First-principles data

We ran r2SCAN+D3(BJ) on ordered BaTe0.25Se0.75S (space group No. 8) and found that its average nearest-neighbor distance for selenium atoms is 2.273 Å and its average nearest-neighbor distance for tellurium atoms is 2.506 Å.